Computed values

Compound; Theory; Remark; Result
WSe2 (dopant: Nb, doping density: 10^20.6/cm³, growth: 1100 °C at anion share 0.7); HSE06 with charged-cell correction; -; acceptor level 0.139 eV
CuGaSe2 with Li impurities at 10^19 cm⁻³, obtained under growth conditions of T = 600 °C, anion share 1 and Cu share 1; HSE (33% exact exchange); -; acceptor level 0.0408 eV
crystal of Cu2O with sodium doping of 10^18 per cm³, thermally annealed at 600 °C following 875 °C growth at anion share 1 under hydrogen at 10^−2 bar; our DFT code (r2SCAN); hydrogen from H2 or its compound with the anion, whichever gives it the lower chemical potential; "acceptor level 0.145 eV; log10 of the compensating charge per cm³ 16.07"
CuScO2 doped to 10^20.7 cm⁻³ with strontium, grown at 1100 °C in 10^−2 bar of hydrogen with anion and copper shares of 1 and 0.5 respectively, and subsequently annealed at 400 °C; HSE06 with PBEsol spin-orbit and vibrational shifts; hydrogen from H2 or its compound with the anion, whichever gives it the lower chemical potential; acceptor level 0.256 eV
cubic-phase BN containing 10^17.1 Be atoms/cm³ after growth at 1000 °C with anion share 1; VASP (PBEsol); -; acceptor level 0.174 eV
GaSb (dopant: Cd, doping density: 10^18.82/cm³, growth: 550 °C at anion share 0.45); HSE (33% exact exchange) with Kumagai-Oba correction; -; acceptor level 0.0128 eV
WS2 (dopant: Ta, doping density: 10^19.47/cm³, growth: 750 °C at anion share 0.6); HSE06 with charged-cell correction; -; acceptor level 0.189 eV
ZnTe, doped with 10^17.45 cm⁻³ As, grown at 530 °C with anion share 0.47; HSE (33% exact exchange) with PBEsol spin-orbit shift; -; acceptor level 0.0481 eV
c-GaN with 10^15.8 cm⁻³ of Mg incorporated during growth (1100 °C, anion share 1, 10^0 bar hydrogen) and a subsequent anneal at 860 °C; HSE (33% exact exchange); hydrogen from H2 or its compound with the anion, whichever gives it the lower chemical potential; acceptor level 0.351 eV
GaN:Mg (25% AlN, [Mg] = 10^17 cm⁻³, growth temperature 1050 °C, anion share 1); VASP (PBEsol with hybrid band edges); -; acceptor level 0.702 eV
10^19.4 cm⁻³ Ga-doped Si–35 at.% Ge grown at a temperature of 400 °C; HSE (25% exact exchange in Si, 33% in Ge); -; acceptor level 0.0368 eV
GaN:Mg (15% AlN, [Mg] = 10^16.2 cm⁻³, growth temperature 950 °C, anion share 1); VASP (PBEsol); -; acceptor level 0.223 eV
AlP–GaP alloy (50% GaP) with carbon doping of 10^18.35 cm⁻³, grown at 1000 °C (anion share 0, hydrogen pressure 10^−1.5 bar) and post-annealed at 375 °C; HSE (33% exact exchange) with charged-cell correction; -; acceptor level 0.0624 eV
annealed Ga-doped Si (Ga content 10^20 cm⁻³, growth temperature 1200 °C, hydrogen pressure during growth 10^−2 bar, annealing temperature 375 °C); HSE (25% exact exchange in Si, 33% in Ge); -; acceptor level 0.0513 eV
annealed Ga-doped Ge (Ga content 10^19.91 cm⁻³, growth temperature 760 °C, hydrogen pressure during growth 10^−1 bar, annealing temperature 300 °C); HSE (25% exact exchange in Si, 33% in Ge); -; acceptor level 0.00983 eV
ZnTe incorporating 10% CdTe and 10^17.05 phosphorus atoms per cm³, grown at 900 °C with anion share 0.4 under a hydrogen pressure of 10^0 bar and subsequently heat-treated at 400 °C; our DFT code (r2SCAN); -; "acceptor level 0.0452 eV; supersaturation -1.15 eV"
GeO2, doped with 10^16 cm⁻³ Ga, grown at 900 °C with anion share 1 and 10^0 bar of hydrogen, annealed at 900 °C; VASP (PBEsol with hybrid band edges); hydrogen from H2 or its compound with the anion, whichever gives it the lower chemical potential; acceptor level 0.178 eV
SnO (dopant: Li, doping density: 10^18.7/cm³, growth: 520 °C at anion share 1); HSE (33% exact exchange); -; acceptor level 0.0606 eV
crystal of ZnSe with nitrogen doping of 10^18 per cm³, thermally annealed at 800 °C following 800 °C growth at anion share 0 under hydrogen at 10^0 bar; HSE (33% exact exchange) with PBEsol spin-orbit shift; -; acceptor level 0.0820 eV
AlN (dopant: Mg, doping density: 10^16/cm³, growth: 960 °C at anion share 1); VASP (PBEsol); -; acceptor level 0.253 eV
CuBr:Li (10% CuI, [Li] = 10^17.9 cm⁻³, growth temperature 200 °C, anion share 0.95); HSE (33% exact exchange) with PBEsol spin-orbit and vibrational edge shifts; -; acceptor level 0.229 eV
Mg/In co-doped cubic GaN (10^15.7 cm⁻³ Mg, 10^19 cm⁻³ In) annealed at 850 °C after growth at 1100 °C, anion share 1 and a hydrogen pressure of 10^0 bar; VASP (PBEsol); hydrogen from H2 or its compound with the anion, whichever gives it the lower chemical potential; acceptor level 0.127 eV
4H-SiC crystal grown in hydrogen (10^−1 bar, 2030 °C, anion share 1) with Al incorporated at 10^20.08 cm⁻³; HSE06 with charged-cell correction; hydrogen from H2 or its compound with the anion, whichever gives it the lower chemical potential; acceptor level 0.213 eV
AlN incorporating 4% GaN and 10^16.1 magnesium atoms per cm³, grown at 1100 °C with anion share 1 under a hydrogen pressure of 10^0 bar and subsequently heat-treated at 600 °C; HSE (33% exact exchange); hydrogen from H2 or its compound with the anion, whichever gives it the lower chemical potential; acceptor level 0.891 eV
4H-SiC, doped with 10^18.1 cm⁻³ Al, grown at 1600 °C with anion share 1; HSE06 with charged-cell correction; -; acceptor level 0.213 eV
cubic GaN:Mg containing 30% cubic AlN (dopant concentration 10^16 cm⁻³, growth temperature 1000 °C, anion share 1); VASP (PBEsol with hybrid band edges); -; acceptor level 0.222 eV
crystal of ZnO with lithium doping of 10^18 per cm³, thermally annealed at 750 °C following 1300 °C growth at anion share 0.9 under hydrogen at 10^0 bar; VASP (PBEsol with hybrid band edges); hydrogen from H2 or its compound with the anion, whichever gives it the lower chemical potential; acceptor level 0.400 eV
GaAs, doped with 10^18.33 cm⁻³ Be, grown at 500 °C with anion share 0.5; HSE (33% exact exchange) with PBEsol spin-orbit shift; -; acceptor level 0.0205 eV
BAs, doped with 10^19.2 cm⁻³ Be, grown at 900 °C with anion share 0.8; HSE06 (33% exact exchange in cubic BN) with charge corrections; -; acceptor level 0.0488 eV
crystal of Ga2O3 with magnesium doping of 10^15.5 per cm³, thermally annealed at 750 °C following 750 °C growth at anion share 1 under hydrogen at 10^0 bar; HSE (33% exact exchange) with charged-cell correction; hydrogen from H2 or its compound with the anion, whichever gives it the lower chemical potential; acceptor level 1.25 eV
CdTe (dopant: P, doping density: 10^17.2/cm³, growth: 1000 °C at anion share 0.5); HSE (33% exact exchange) with PBEsol spin-orbit shift; -; acceptor level 0.0498 eV
ZnTe (dopant: P, doping density: 10^17.9/cm³, growth: 700 °C at anion share 0.3); HSE (33% exact exchange) with Kumagai-Oba correction; -; acceptor level 0.0447 eV